## CaMnZn2(100) surface (P4/nmm, no. 129), 4.0 Å thick
LDA results
magnetization M: 0.80 μB per atom